[rev-vdW-DF2] SiH2N(C(CH3)(NCH3))(CH3)* → Me-amd* + SiH2* on the Si-terminated NiSi2(111) surface, Me-amd: N,N'-dimethylacetamidinate: N-Si distance in the transition state (breaking bond) = 2.86 Å, magnitude of the transition state's imaginary frequency (rigid slab) = 77 cm-1, net Bader charge on the adsorbate in the transition state = -0.48 e, zero-point correction to the forward barrier = -0.05 eV
[rev-vdW-DF2] the reaction SiBrN(CH3)2* → N(CH3)2* + SiBr* on Si-terminated C54-TiSi2(111): N-Si distance in the transition state (breaking bond) = 2.15 Å, magnitude of the transition state's imaginary frequency (rigid slab) = 29 cm-1, net Bader charge on the adsorbate in the transition state = -0.79 e, zero-point correction to the forward barrier = -0.02 eV
[rev-vdW-DF2] surface reaction SiCl2N(CH3)2_ads → N(CH3)2_ads + SiCl2_ads on tetragonal WSi2(112), Si termination: N-Si distance in the transition state (breaking bond) = 2.56 Å, magnitude of the transition state's imaginary frequency (rigid slab) = 60 cm-1, net Bader charge on the adsorbate in the transition state = -0.73 e, zero-point correction to the forward barrier = -0.04 eV
[rev-vdW-DF2] reaction SiH3N(C(CH3)(NCH3))(CH3)* → Me-amd* + SiH3* on Sc/Si-terminated ScSi(010) (axes c < a < b), Me-amd: N,N'-dimethylacetamidinate (remark: it probably has a faster way to split): N-Si distance in the transition state (breaking bond) = 2.33 Å, magnitude of the transition state's imaginary frequency (rigid slab) = 176 cm-1, net Bader charge on the adsorbate in the transition state = -1.38 e, zero-point correction to the forward barrier = -0.06 eV
[rev-vdW-DF2] cleavage of SiCl3N(CH3)2* into N(CH3)2* and SiCl3* on δ-Ni2Si(100) terminated by Ni (axis convention b < a < c) (remark: DFT didn't follow the whole path): N-Si distance in the transition state (breaking bond) = 2.39 Å, magnitude of the transition state's imaginary frequency (rigid slab) = 252 cm-1, net Bader charge on the adsorbate in the transition state = -0.41 e, zero-point correction to the forward barrier = -0.09 eV
[rev-vdW-DF2] decomposition of adsorbed SiH2N(C(CH3)(NCH3))(CH3) to adsorbed N,N'-dimethylacetamidinate and adsorbed SiH2 over Ru(10-15), Me-amd: N,N'-dimethylacetamidinate (remark: further bonds break past the saddle): N-Si distance in the transition state (breaking bond) = 2.31 Å, magnitude of the transition state's imaginary frequency (rigid slab) = 145 cm-1, net Bader charge on the adsorbate in the transition state = -0.03 e, zero-point correction to the forward barrier = -0.06 eV
[rev-vdW-DF2] the reaction SiCl2N(CH3)2* → N(CH3)2* + SiCl2* on Si-terminated NbSi2(10-12): N-Si distance in the transition state (breaking bond) = 3.04 Å, magnitude of the transition state's imaginary frequency (rigid slab) = 45 cm-1, net Bader charge on the adsorbate in the transition state = -0.90 e, zero-point correction to the forward barrier = -0.06 eV
[rev-vdW-DF2] SiIN(C(CH3)(NCH3))(CH3)* → Me-amd* + SiI* on the Co/Si-terminated CoSi(100) surface, Me-amd: N,N'-dimethylacetamidinate (remark: close to its periodic image, so may depend on the cell's size): N-Si distance in the transition state (breaking bond) = 2.25 Å, magnitude of the transition state's imaginary frequency (rigid slab) = 26 cm-1, net Bader charge on the adsorbate in the transition state = -0.41 e, zero-point correction to the forward barrier = -0.03 eV